{"compound": "tetragonal FeCo2Pt", "space_group": "#123", "system": "neutral vacancy on the iron sublattice (VFe), 32-atom cell", "method": "BEEF-vdW", "density of states N(E) averaged over approximately EF ± 0.4 eV [states/eV per atom]": 1.068, "spin polarization near EF [%]": -62.35, "total spin moment ms of the cell [μB]": 50.23, "maximum local spin moment [μB]": 2.882}
{"compound": "ZrSe2", "space_group": "P63/mmc", "method": "LDA", "calculated energy separation between the highest filled and lowest empty states [eV]": 0.000}
{"compound": "1T-niobium diselenide", "space_group": "#164", "method": "rVV10", "density of states N(E) averaged over approximately EF ± 0.4 eV [states/eV per atom]": 0.566}
{"compound": "AlGa2Si3P3", "space_group": "Cm", "method": "LDA", "remark": "doubtful: it includes the strain energy of another functional's geometry", "formation enthalpy [eV per atom]": -0.29}
{"compound": "Mg5Ga4Al4", "space_group": "P-1", "system": "neutral Mg vacancy (4-fold site), 26-atom cell, from the pure elements", "method": "r²SCAN+rVV10", "formation energy E_f [eV]": 1.31}
{"compound": "orthorhombic BaHfSe3(001) surface", "space_group": "#63", "system": "5.2 Å film", "method": "HISS", "E_vac − E_CBM [eV]": 3.15}
{"compound": "tetragonal NbMn4P2(100) surface", "space_group": "#136", "system": "10.0 Å film", "method": "r²SCAN", "net magnetization [μB/atom]": 1.52}
{"compound": "rhombohedral Sr2PtAl(11-20) surface", "space_group": "#160", "system": "10.8 Å film", "method": "HSE06", "calculated band gap Eg [eV]": 0.00}